Calculated properties

Within ωB97M-V//r²SCAN+rVV10, the reaction Ni(CO)4 → Ni(CO)3* + CO (neutral ligand's displacement) on β-Si3N4(0001) with 6.0 NH2 and 6.0 NH per nm² (1.50 nm² cell) (remark: not checked against measurements) is found to have an E_ads before reaction (negative = bound) of -0.42 eV, a reaction energy ΔE, separated reactants → separated products of 0.32 eV, an E(separated products, best site found) − E(separated reactants) of 0.11 eV, a reaction energy from separated reactants to adsorbed products, before desorption of 0.24 eV and an E_des of the gaseous product of 0.08 eV.
Within ωB97M-V//r²SCAN+rVV10, the reaction O-Mn(C5H5)* + NH3 → O-Mn(NH2)* + CpH (co-reactant's ligand exchange; following O-H* + MnCp2 → O-Mn(C5H5)* + CpH; the grafted Mn is bonded to one O and one OH of the surface) on SiO2(101) surface (α-cristobalite) bearing 4.9 OH/nm² as single silanols (1.63 nm² cell) (remark: not checked against measurements; the reference surface isn't in its lowest form) is found to have an E_ads before reaction (negative = bound) of -1.03 eV, a reaction energy ΔE, separated reactants → separated products of 0.58 eV, a reaction energy from separated reactants to adsorbed products, before desorption of -0.07 eV and an E_des of the gaseous product of 0.65 eV.
The etch step (*Si)3SiBr + H2O(g) → (*Si)3Si(OH) + HBr(g) (H2O replacing Br) on Si(111), with one Br on each top Si atom (1.15 nm² cell) was studied in r²SCAN+rVV10 (remark: not checked against measurements), where its adsorption energy E_ads before reaction (negative = exothermic) equals -0.17 eV, its overall reaction energy (isolated reactants to isolated products) equals 0.06 eV, its reaction energy from separated reactants to adsorbed products equals -0.24 eV and its desorption energy of the gas-phase product equals 0.31 eV.
The etch step *Ti + *OH + HF(g) → *Ti-F + H2O(g) (HF turning OH into H2O) on hydroxylated anatase TiO2(001), with 4.7 terminal OH per nm² (1.28 nm² cell) was studied in rev-vdW-DF2//r²SCAN+rVV10 (remark: not checked against measurements), where its E_ads before reaction (negative = bound) equals -0.70 eV, its best-site net reaction energy including product desorption, relative to the separated reactants equals -0.43 eV and its reaction energy from the separated reactants to the adsorbed products, before desorption equals -0.30 eV.
The etch step *Zn + *SH + HBr(g) → *Zn-Br + H2S(g) (HBr turning SH into H2S; once the site has reacted with 1 HBr) on zinc-blende-structure ZnS(110), clean (1.22 nm² cell) was studied in HSE06-D3(BJ)//r²SCAN+rVV10 (remark: not checked against measurements), where its E_ads before reaction (negative = bound) equals -0.69 eV, its overall reaction energy, separated reactants to separated products equals -0.24 eV, its reaction energy from the separated reactants to the adsorbed products, before desorption equals -1.31 eV and its desorption energy (E_des) of the gas-phase product equals 1.07 eV.
Within r²SCAN+rVV10, the etch step (*Ge)GeHF2 + HF(g) → *GeH + GeHF3(g) (HF breaking the last Ge-Ge back bond) on Ge(111), with one H on each top Ge atom (1.25 nm² cell) (remark: not checked against measurements) is found to have an adsorption energy E_ads before reaction (negative = exothermic) of -0.38 eV, an overall reaction energy (isolated reactants to isolated products) of 0.08 eV, a reaction energy from separated reactants to adsorbed products of -0.15 eV and a desorption energy of the gas-phase product of 0.23 eV.
The reaction Si2H6(g) → Si2H5* + H* (dissociative adsorption; Si2H5 goes to the Ge atom and H to the B atom) at the two atoms of one dimer (bare Ge and bare B) on unpassivated, adsorbate-free Ge(001) surface, 2×1 (2.56 nm² cell) was studied in HSE06-D3(BJ)//r²SCAN+rVV10 (remark: not checked against measurements), where its E_ads before reaction (negative = bound) equals -0.74 eV and its reaction energy for the lowest-energy site found, from separated reactants to product equals -2.13 eV.
Within r²SCAN+rVV10, the reaction AlMe3 → AlMe2* + Me* (dissociative adsorption) on clean (111) surface of Al (1.10 nm² cell) (remark: not checked against measurements) is found to have an E_ads before reaction (negative = bound) of -0.68 eV and a reaction energy from separated reactants to product of -0.49 eV.
The reaction PH3(g) → PH2* + H* (dissociative adsorption; PH2 goes to the Ga atom and H to the N atom) at two top atoms that face each other across a trough (bare Ga and bare N) on bare GaN(10-10) (1.32 nm² cell) was studied in rev-vdW-DF2//r²SCAN+rVV10 (remark: not checked against measurements), where its E_ads before reaction (negative = bound) equals -0.92 eV and its reaction energy from separated reactants to product equals -1.71 eV.
The ligand transfer F* + HBr → Br* + HF, which hands Br to a top Li atom (originally bonded to 5 F) on LiF(100) (1.18 nm² cell) was studied in ωB97M-V//r²SCAN+rVV10 (remark: not checked against measurements), where its E_ads before reaction (negative = bound) equals -0.21 eV, its overall reaction energy, separated reactants to separated products equals 0.28 eV, its reaction energy from the separated reactants to the adsorbed products, before desorption equals -0.07 eV and its desorption energy (E_des) of the gas-phase product equals 0.34 eV.
Within HSE06-D3(BJ)//r²SCAN+rVV10, the reaction O-InCl2* + H2O → O-InCl(OH)* + HCl (co-reactant's ligand exchange; following O-H* + InCl3 → O-InCl2* + HCl; the grafted In is bonded to one O and one OH of the surface) on hydroxylated bixbyite In2O3(111) with 3.4 bridging OH/nm² (1.78 nm² cell) (remark: not checked against measurements) is found to have an E_ads before reaction (negative = bound) of -1.01 eV, a reaction energy ΔE, separated reactants → separated products of 0.98 eV, a reaction energy from separated reactants to adsorbed products, before desorption of 0.68 eV and an E_des of the gaseous product of 0.30 eV.
Within RPBE//r²SCAN+rVV10, the reaction SiH2Cl2(g) → SiHCl2* + H* (dissociative adsorption; SiHCl2 goes to the Ge atom and H to the Ga atom) at the two atoms of one dimer (bare Ge and bare Ga) on unpassivated, adsorbate-free Ge(001) surface, 2×1 (2.56 nm² cell) (remark: not checked against measurements) is found to have an E_ads before reaction (negative = bound) of 0.33 eV and a reaction energy from separated reactants to product of -0.31 eV.
The reaction H2O(g) → OH* + H* (dissociative adsorption; OH goes to the In atom and H to the P atom) at two bonded surface atoms (bare In and bare P) on clean (111)A surface of InP with 2×2 reconstruction (1.80 nm² cell) was studied in RPBE//r²SCAN+rVV10 (remark: not checked against measurements), where its E_ads before reaction (negative = bound) equals -0.16 eV and its reaction energy from separated reactants to product equals 0.03 eV.
The reaction H2(g) + Cl* → H* + HCl(g) (exchange with a surface group; the two bonds swap partners) at a surface Si atom on otherwise H-covered 3C-SiC(001)-2×1 (a neighbouring Si bears H, 1.52 nm² cell) was studied in r²SCAN+rVV10 (remark: not checked against measurements), where its E_ads before reaction (negative = bound) equals -0.03 eV, its reaction energy ΔE, separated reactants → separated products equals 0.83 eV, its reaction energy from separated reactants to adsorbed products, before desorption equals 0.67 eV and its E_des of the gaseous product equals 0.16 eV.
Within r²SCAN+rVV10, the reaction O-H* + SnCl4 → O-SnCl3* + HCl (first ligand exchange) on hydroxylated monoclinic HfO2(-111), with 2.3 terminal OH and 2.3 bridging OH per nm² (1.31 nm² cell) (remark: not checked against measurements) is found to have an adsorption energy E_ads of the reactant (negative = exothermic) of -2.17 eV, an overall reaction energy ΔE (isolated reactants → isolated products) of -0.88 eV, a reaction energy at the best site found, after byproduct desorption and relative to the separated reactants of -0.97 eV, a reaction energy from isolated reactants to adsorbed products (before desorption) of -1.58 eV and a desorption energy E_des of the gaseous product of 0.69 eV.
Within RPBE//r²SCAN+rVV10, the reaction O-HfCl3* + H2O → O-HfCl2(OH)* + HCl (co-reactant's ligand exchange; following O-H* + HfCl4 → O-HfCl3* + HCl; the grafted Hf is bonded to one O and one OH of the surface) on OH-covered a-InGaZnO4 with 6.9 OH nm⁻² (1.16 nm² cell) (remark: not checked against measurements; one patch of a glass that a learned potential made; other bonds change too; the reference surface relaxed to a lower form) is found to have an E_ads before reaction (negative = bound) of -0.57 eV, a reaction energy ΔE, separated reactants → separated products of 0.43 eV, a reaction energy from separated reactants to adsorbed products, before desorption of 0.16 eV and an E_des of the gaseous product of 0.28 eV.
Within rev-vdW-DF2//r²SCAN+rVV10, the reaction AlMe2(OiPr) → AlMe(OiPr)* + Me* (dissociative adsorption) on bare Cu(111) (0.88 nm² cell) (remark: not checked against measurements) is found to have an E_ads before reaction (negative = bound) of -1.14 eV and a reaction energy from separated reactants to product of -0.96 eV.
Within r²SCAN+rVV10, the etch step *W + *OH + HF(g) → *W-F + H2O(g) (HF turning OH into H2O; once the site has reacted with 1 HF) on pristine monoclinic WO3(001) (1.08 nm² cell) (remark: not checked against measurements) is found to have an E_ads before reaction (negative = bound) of -0.92 eV, an overall reaction energy, separated reactants to separated products of 1.24 eV, a best-site net reaction energy including product desorption, relative to the separated reactants of 0.04 eV and a reaction energy from the separated reactants to the adsorbed products, before desorption of -0.99 eV.
The ligand transfer F* + SiCl(CH3)3 → Cl* + SiF(CH3)3, which hands Cl to a top Ga atom (originally bonded to 5 F) on fivefold site on the (01-12) surface of GaF3 (2.01 nm² cell) was studied in ωB97M-V//r²SCAN+rVV10 (remark: not checked against measurements), where its E_ads before reaction (negative = bound) equals -1.22 eV and its reaction energy from the separated reactants to the adsorbed products, before desorption equals -1.55 eV.
Within ωB97M-V//r²SCAN+rVV10, the ligand transfer F* + AlCl3 → Cl* + AlFCl2, which hands Cl to a top Mg atom (originally bonded to 5 F) on MgF2(110) slab (1.58 nm² cell) (remark: not checked against measurements) is found to have an E_ads before reaction (negative = bound) of -2.42 eV.
The reaction Ta(NMe2)5 → Ta(NMe2)4* + NMe2* (dissociative adsorption) on bare α-Al2O3(0001) (1.37 nm² cell) was studied in HSE06-D3(BJ)//r²SCAN+rVV10 (remark: not checked against measurements), where its adsorption energy E_ads of the reactant (negative = exothermic) equals -3.08 eV, its reaction energy ΔE (separated reactants → product) equals -4.50 eV and its reaction energy referenced to the separated reactants, for the most favourable site found equals -4.71 eV.
Within rev-vdW-DF2//r²SCAN+rVV10, the etch step Br2(g) → Br (on 1 As) + Br (on 1 In) (Br2 breaking its Br-Br bond) on bare InAs(110) (1.57 nm² cell) (remark: not checked against measurements) is found to have an adsorption energy E_ads before reaction (negative = exothermic) of -0.95 eV and a product energy relative to the separated reactants of -2.31 eV.
The etch step *Zn + *OH + HI(g) → *Zn-I + H2O(g) (HI turning OH into H2O) on hydroxylated wurtzite ZnO(10-10), with 3.0 terminal OH, 3.0 bridging OH and 3.0 H2O per nm² (1.34 nm² cell) was studied in r²SCAN+rVV10 (remark: not checked against measurements), where its adsorption energy E_ads before reaction (negative = exothermic) equals -0.27 eV, its overall reaction energy (isolated reactants to isolated products) equals -1.10 eV, its reaction energy from separated reactants to adsorbed products equals -1.25 eV and its desorption energy of the gas-phase product equals 0.15 eV.
Within HSE06-D3(BJ)//r²SCAN+rVV10, the reaction Cl(g) + H* → HCl(g) (abstraction by a radical) at a surface C atom on H-covered diamond(001)-2×1 (1.01 nm² cell) (remark: not checked against measurements) is found to have an E_ads before reaction (negative = bound) of -0.58 eV and a reaction energy ΔE, separated reactants → separated products of 0.08 eV.
Within rev-vdW-DF2//r²SCAN+rVV10, the ligand transfer Cl* + Zn(CH3)2 → CH3* + ZnCl(CH3), which hands CH3 to a top Mg atom (originally bonded to 5 Cl) on MgCl2(10-14) slab (1.56 nm² cell) (remark: not checked against measurements) is found to have an E_ads before reaction (negative = bound) of -0.36 eV and an overall reaction energy, separated reactants to separated products of 1.06 eV.
The reaction O-H* + TiCl4 → O-TiCl3* + HCl (first ligand exchange) on AlN(10-10) slab whose top Al atoms each carry one OH and whose top N atoms each carry one H (0.93 nm² cell) was studied in r²SCAN+rVV10 (remark: not checked against measurements), where its adsorption energy E_ads of the reactant (negative = exothermic) equals -1.72 eV and its reaction energy at the best site found, after byproduct desorption and relative to the separated reactants equals -0.86 eV.
Within ωB97M-V//r²SCAN+rVV10, the reaction Ga(C2H5)3(g) + H* → Ga(C2H5)2* + C2H6(g) (exchange with a surface group; the molecule's C atom bonds to the surface group's H atom, and the rest of the molecule stays on the surface) at a surface N atom on H-covered InN(000-1) surface (H on three top atoms in four, 1.30 nm² cell) (remark: not checked against measurements) is found to have an E_ads before reaction (negative = bound) of -2.10 eV, a reaction energy ΔE, separated reactants → separated products of -0.91 eV, a reaction energy from separated reactants to adsorbed products, before desorption of -1.25 eV and an E_des of the gaseous product of 0.34 eV.